Computed values

cubic aluminum antimonide (AlSb) in F-43m, cubic, PKA on the Al sublattice, [-1 -0.72 0.65] recoil in a 144-atom cell at 0 K, 4-fold Sb coordination, launched 11° from the vector to a bonded neighbour, initial line of flight passing 0.5 Å from the Sb atom 2.6 Å ahead by r²SCAN molecular dynamics (remark: not checked against measurements) → threshold displacement energy (for any lasting damage) 18.0 eV, threshold displacement energy (for a Frenkel pair, not necessarily of the struck atom) 18.0 eV
InGaAs2, PKA on the In sublattice, CuAu-ordered zinc-blende lattice, recoiling atom coordinated by 4 As, 144-atom supercell at 0 K, launched along [1 0.68 -0.52] (62° from the nearest bonded neighbour), 1.3 Å impact parameter on the As atom 4.7 Å ahead by r²SCAN molecular dynamics (remark: not checked against measurements) → threshold displacement energy (for any lasting damage) 10.4 eV, threshold displacement energy (for a Frenkel pair, not necessarily of the struck atom) 10.4 eV